Calculated properties

Compound, Space group, Case, Method, Remark, Result
amorphous SiO₂ bearing 2.1 trimethylsiloxy (OSiMe3) groups and 2.1 OH groups per nm², -, "recoil ejection of OH from the surface, whole OH group kicked along the outward surface normal, 1 O–Si bond to the surface, group's O atom 4.09 Å below the topmost atom, 1.45 nm² cell, 0 K", HSE06 on r²SCAN geometries, not checked against measurements; a learned potential made the glass, "unrelaxed binding energy of OH (cost of removal as a neutral unit, all atoms fixed) 6.01 eV"
extra oxygen atom in an interstitial position near the SiO₂/SiC(112̄0) boundary (4H polytype), -, "0.4 Å into amorphous SiO₂ from interface 2, bonded to 1 C + 2 Si at charge 0 and to 2 Si at charge -2", r²SCAN, one site in one model; shallow levels aren't counted; its rebonding leaves an atom further out short of a bond; its depth differs with its charge, lowest-formation-energy charge state with the Fermi level at the valence band edge of 4H-SiC 0.00 e; stable charge state at the CBM of 4H-SiC -2 e
pristine (101̄0) face of GaN, -, "ordered monolayer of the phosphonic acid C12H27O3P (R-PO(OH)2 → RPO3H* + H*, R = dodecyl, H* on a surface anion), 4.06 molecules/nm², 2 per cell", BEEF-vdW on rev-vdW-DF2 geometries, "this kind of calculation missed its lab check; such changes were mostly too negative; protons moved, so the layer isn't quite the equation's product", "work function change upon coating (vacuum level shift, no band bending) 0.69 eV"
"atomic N adsorbed on AlN(10-10), with one NH2 on each top Al and one H on each top N", -, 1.08/nm² coverage, ωB97M-V//r²SCAN+rVV10, "not checked against measurements; at best metastable, as a reacted form is lower in r2SCAN+rVV10", "E_ad (negative values indicate attraction to the surface) -0.12 eV; adsorption energy E_ads, with ½ E(N₂) as the adsorbate reference 4.89 eV"
a free-standing (101) film of 8 cation layers cut from polar orthorhombic (Pca21) HfO2, -, "polar axis c, with 1 HF taken up on each face per 36 Å² cell", r²SCAN on r²SCAN+rVV10 geometries, not checked against measurements; includes the effect of the field from its faces' net charge; the bare film is only metastable; it may have no barrier to the lower form; only metastable, "energy of adsorption on the initially bare film, per HF (negative when energetically favoured) -3.024 eV"
the gas-phase ligand exchange RuH2(O)F2 + SiH4 → RuH3(O)F + SiH3F, -, -, r²SCAN-D4//ωB97X-D3(BJ), "not checked against measurements; a species has a lower, rearranged form", enthalpy change of the reaction at 298 K -138.0 kJ/mol
a-In-Ga-O (cation ratio In:Ga = 1:5), -, "Ga atom (bonded to 4 O at 1.87 to 1.90 Å), no defects, quench #4", HSE06 on r²SCAN geometries, such values missed their lab check; a learned potential made the glass, ⁷¹Ga C_Q -17.7 MHz
SiHCl₃ on Co/Si-terminated CoSi(100) at an initial Co adatom coverage of 20.5 × 10¹⁴ cm⁻², -, surface cell area 1.17 nm², rev-vdW-DF2, it may split as it lands, minimum bond length from adsorbed-species chlorine to surface cobalt 2.42 angstrom; maximum Cl-Si bond length within the adsorbate 2.08 angstrom; Si–H bond length in the adsorbate 1.48 angstrom
β-trisilicon tetranitride, P6₃/m, "hydrogen–vacancy complex (Hᵢ–Va(N)), N site in a shell of 3 Si, mean radius 1.73 Å, charge states +1 and 0 with net moments of 1 μB and 0 μB respectively, the +1 state being metastable", HISS, one charge is never the lowest (negative U); this method missed its lab check, trap level E_t − E_v (+/0) 1.35 eV; trap depth E_c − E_t (+/0) 5.28 eV
purple gold, Fm3̄m, "P bound to the Au vacancy, P neighboring 8 Al, incl. Au vacancy formation, μ_P from P2(g), μ_Au from pure Au", r²SCAN+rVV10 on rescaled r²SCAN geometries, not checked against measurements, energy of solution ΔE_sol (ZPE not included) -0.25 eV; ZPE-corrected solution energy (ZPE from r2SCAN) -0.24 eV
the reaction SiH3CH3* → SiH2CH3* + H* on Si-terminated TaSi2(10-12) precovered with 11.8 Si per nm², -, 1.53 nm² cell, harmonic transition-state theory on RPBE//rev-vdW-DF2, -, base-10 logarithm of the per-site reverse rate constant in s⁻¹ at 300 °C and unit coverages -2.3; log₁₀ of the surface reaction probability per collision from the gas phase at 300 °C -9.5
vacant Ga site near the interface of pseudomorphic Al₀.₂₅Ga₀.₇₅N on GaN(0001), -, "GaN side of interface 1, the Ga-face (0001) of GaN facing Al₀.₂₅Ga₀.₇₅N, 3.6 Å in, 4 N neighbours", HSE, one site in one model; the defect moves or rebonds away from this site; a broken-symmetry spin state; this method missed its lab check, "Hubbard U of the defect level, U_eff, with q = +2 as the middle charge state 0.02 eV; Hubbard U of the defect level, U_eff, with q = +1 as the middle charge state -0.23 eV"
Ge-Ge bond cleavage in GeH₂(GeH₃)-GeH₃ (a cluster model of germanium) by HF₂⁻ in aqueous solution, -, "direct reaction in 1 M etchant without forming an adduct, 2 extra explicit solvent waters", r²SCAN-D4/SMD//B3LYP-D4, this method missed its lab check; a lower path may exist; ωB97M-V's barriers for Ge and SiGe are far above those from measured etch rates, Gibbs free energy of activation ΔG‡ at 25 °C for the greatest climb from the reactants or any previously reached minimum 150.8 kJ/mol; lg(k/s⁻¹) per bond from Eyring theory at 25 °C and c(etchant) = 1 mol/L -13.6
zincblende indium(III) phosphide, -, "titanium interstitial migration, path: the lowest for long-range travel, charge +4", HSE, -, migration barrier 2.31 eV
corundum (aluminium oxide), -, "platinum dopant on an aluminum site, spin-polarized, total moment 1 μB at charge state -4 and 0 μB at charge state -5", HISS + one-dimensional multiphonon theory with HSE06 coupling, "it has rearranged away from the named sites; one charge is never the lowest (negative U); the same atoms are lower as another defect; an unsure charge correction; one vibration describes it poorly; the repulsion is overstated; such values missed their lab check badly, and real capture can be far faster", "electron trapping cross-section at room temperature, direct multiphonon mechanism, trap charge -4 before capture 3.3e-21 cm²"
"pyridine adsorbed on GaAs(100)-(2×2), ending in As dimers with one H each", -, "adsorbed as the whole molecule, 0.78 per square nanometre", r²SCAN+rVV10, -, "deformation energy of the surface 0.04 eV; adsorbate deformation energy 0.01 eV; interaction energy (E_int) of the distorted fragments, adsorbate and surface -0.54 eV; E_c^nl contribution to E_ads -0.34 eV"
anatase TiO2, I41/amd, "Zn on Ti's site, charge 0, atom: O with 1 O at 1.52 Å and 2 Ti at 1.95 to 1.99 Å, 2.6 Å from the defect", r²SCAN, "metastable, as the same atoms form a lower defect", ground-state Bader charge of O -0.64 e; Δq_Bader(O) relative to the pristine bulk 0.53 e
Hf₀.₅Zr₀.₅O₂ (polar orthorhombic Pca2₁) doped with Be on 3.12% of the cation sublattice and charge-balanced by vacancies on 1.56% of O sites, -, "film constrained in plane to the (001) net of the polar phase, biaxially strained by +2%, own lowest-energy orientation, alloy modeled by one Zr₁₆Hf₁₅BeO₆₃ SQS", HSE06 on r²SCAN+rVV10 geometries, not checked against measurements, ΔE relative to the polar Pca2_1 film -14.8 meV per formula unit
amorphous In-Ga-Zn oxide (In:Ga:Zn = 1:3:2), -, "O atom (bonded to 1 In, 1 Ga and 1 Zn at 1.82 to 2.24 Å), defect-free, quenched sample 6", HSE06 on r²SCAN geometries, such values missed their lab check; a learned potential made the glass, electric quadrupole coupling constant C_Q of the O-17 nucleus 2.92 MHz
the reactant complex of the gas-phase abstraction RuH2(PF3)4 + NH2 → RuH(PF3)4 + NH3, -, doublet, ωB97X-D3(BJ), -, ΔS with respect to the free reactants at 298 K and 1 bar -115.6 J/(mol K); Hirshfeld partial charge summed over the first reactant's atoms -0.02 e; integrated spin density on the atoms of reactant 1 0.04
reaction Ir(EtCp)(cod)* → Ir(cod)* + (EtCp)* on Ir(211) precovered with 7.7 CO per nm², -, "1.82 nm² cell, cod: 1,5-cyclooctadiene", rev-vdW-DF2, DFT didn't follow the whole path, "d(Ir–C) at the transition state for the bond being cleaved 2.30 angstrom; absolute value of the transition-state imaginary frequency, frozen slab 47 cm⁻¹; Bader charge on the adsorbate in the transition state (net) 0.68 e; ZPE difference between transition state and initial state -0.05 eV"
monoclinic gallia, -, "sulfur–iron complex (S(O)–Fe(Ga)), charge 0, spin 5/2, on the O site with 3 Ga at a mean 1.91 Å and the Ga site with 6 O at a mean 2.00 Å, about C1 symmetry, nucleus: O with 3 Ga at 1.86 to 2.10 Å and 1 Fe at 2.15 Å, 2.15 Å from the atom with the most spin", PBEsol on HSE06 geometries, -, "isotropic part of the ¹⁷O hyperfine tensor -11.1 MHz; axial component of the ¹⁷O hyperfine tensor, (A∥ − A_iso)/2 -2.55 MHz; ¹⁷O C_Q -2.26 MHz; N↑ − N↓ in the atom's Voronoi cell 0.086 electrons"
SiC, P63mc, "Sn on Si's site at the C core of the Frank partial of vacancy type, 4H polytype, Burgers vector 1/4[0001], line along ⟨11-20⟩, fault plane (0001), lowest core structure found, one defect per 12.3 Å of line", r²SCAN, not checked against measurements, core-site defect level (+2/+1) above bulk E_v 0.66 eV; core-site defect level (+1/0) above bulk E_v 0.89 eV
ordered Hf₀.₅Zr₀.₅O₂, Pc, "vacancy–lanthanum complex (Va(O)–La(Hf)), polar orthorhombic phase, Hf and Zr in alternate (001) planes, charge -3, on the O site with 2 Hf at 2.04 to 2.13 Å and 1 Zr at 2.17 Å, atom: Zr with 6 O at 2.07 to 2.58 Å, 2.0 Å from the defect", PBEsol ΔSCF on r²SCAN geometries, "such values missed their lab check, which had only other elements; less sure, as charge may have moved towards the hole", "E_B(Zr 3d) − E_B(Zr 3d, perfect crystal) -2.17 eV"